Computed values

We ran r2SCAN+D4 on orthorhombic ordered Hf0.5Zr0.5NI in Pmm2 and found that its conduction-band density of states effective mass is 1.23 m0, its minimum interband spacing to the next-higher band over near-edge electron states is 1.65 eV, its minimum directional electron effective mass is 0.30 m0, its splitting between the lowest and next conduction bands at the conduction band minimum is 1.78 eV, its hole density-of-states effective mass is 0.74 m0 and its closest approach in energy of the top valence band to the next lower band around the VBM is 0.17 eV.
We ran r2SCAN+D4 on hexagonal ordered W0.75Mo0.25SeS in P-6m2 and found that its conduction-band density of states effective mass is 1.52 m0, its minimum interband spacing to the next-higher band over near-edge electron states is 0.00 eV, its minimum directional electron effective mass is 0.29 m0, its splitting between the lowest and next conduction bands at the conduction band minimum is 0.00 eV, its hole density-of-states effective mass is 0.86 m0 and its closest approach in energy of the top valence band to the next lower band around the VBM is 0.06 eV.
We ran DFT (r2SCAN) on trigonal Mn2 N2 Sr1 in P-3m1 and found that its conduction-band density of states effective mass is 3.33 m0, its minimum directional electron effective mass is 0.82 m0, its heaviest principal electron mass is 1.29 m0, its splitting between the lowest and next conduction bands at the conduction band minimum is 1.56 eV, its hole density-of-states effective mass is 1.51 m0 and its smallest principal effective mass of holes is 0.55 m0.
We ran DFT (r2SCAN) on orthorhombic Ga2 N4 Si1 Zn1 in Pmn21 and found that its conduction-band density of states effective mass is 0.26 m0, its minimum directional electron effective mass is 0.25 m0, its heaviest principal electron mass is 0.28 m0, its splitting between the lowest and next conduction bands at the conduction band minimum is 2.36 eV, its hole density-of-states effective mass is 1.65 m0 and its smallest principal effective mass of holes is 1.18 m0.
We ran DFT (r2SCAN) on monoclinic Ac2 Ca1 O3 Te1 in C2/m and found that its conduction-band density of states effective mass is 0.99 m0, its minimum directional electron effective mass is 0.54 m0, its heaviest principal electron mass is 1.39 m0, its splitting between the lowest and next conduction bands at the conduction band minimum is 0.32 eV, its hole density-of-states effective mass is 2.07 m0 and its smallest principal effective mass of holes is 0.21 m0.
When tetragonal LaBiOS2 is calculated with r2SCAN+rVV10, the conduction-band density of states effective mass is 1.15 m0, the minimum directional electron effective mass is 0.14 m0, the heaviest principal electron mass is 11.47 m0, the splitting between the lowest and next conduction bands at the conduction band minimum is 0.12 eV, the hole density-of-states effective mass is 1.17 m0 and the smallest principal effective mass of holes is 0.16 m0.
We ran r2SCAN+D4 on HfGeTe4 in Cmc21 and found that its conduction-band density of states effective mass is 0.70 m0, its minimum interband spacing to the next-higher band over near-edge electron states is 0.00 eV, its minimum directional electron effective mass is 0.34 m0, its heaviest principal electron mass is 0.61 m0, its splitting between the lowest and next conduction bands at the conduction band minimum is 0.00 eV and its hole density-of-states effective mass is 0.52 m0.
When hexagonal Bi1 Cl3 in P6322 is calculated with r2SCAN+D4, the conduction-band density of states effective mass is 1.13 m0, the minimum interband spacing to the next-higher band over near-edge electron states is 0.00 eV, the minimum directional electron effective mass is 0.31 m0, the heaviest principal electron mass is 0.86 m0, the splitting between the lowest and next conduction bands at the conduction band minimum is 0.03 eV and the hole density-of-states effective mass is 1.43 m0.
When CuInGeSe4 in I-4 is calculated with DFT (r2SCAN), the conduction-band density of states effective mass is 0.14 m0, the minimum directional electron effective mass is 0.14 m0, the heaviest principal electron mass is 0.16 m0, the splitting between the lowest and next conduction bands at the conduction band minimum is 1.26 eV, the hole density-of-states effective mass is 1.27 m0 and the smallest principal effective mass of holes is 0.88 m0.
When monoclinic Ge1 Pb3 Se5 Sr1 in Cm is calculated with r2SCAN+rVV10, the conduction-band density of states effective mass is 0.41 m0, the minimum directional electron effective mass is 0.18 m0, the heaviest principal electron mass is 0.96 m0, the splitting between the lowest and next conduction bands at the conduction band minimum is 1.02 eV, the hole density-of-states effective mass is 0.70 m0 and the smallest principal effective mass of holes is 0.18 m0.
We ran r2SCAN+rVV10 on trigonal Ca1 Cl2 Cu1 I1 in P-3m1 and found that its conduction-band density of states effective mass is 1.31 m0, its minimum directional electron effective mass is 0.71 m0, its heaviest principal electron mass is 3.30 m0, its splitting between the lowest and next conduction bands at the conduction band minimum is 0.85 eV, its hole density-of-states effective mass is 3.77 m0 and its smallest principal effective mass of holes is 1.63 m0.
When cubic Nb1 O3 Tl1 in Pm-3m is calculated with DFT (r2SCAN), the conduction-band density of states effective mass is 3.66 m0, the minimum directional electron effective mass is 0.48 m0, the heaviest principal electron mass is 0.48 m0, the splitting between the lowest and next conduction bands at the conduction band minimum is 2.36 eV, the hole density-of-states effective mass is 1.27 m0 and the smallest principal effective mass of holes is 0.51 m0.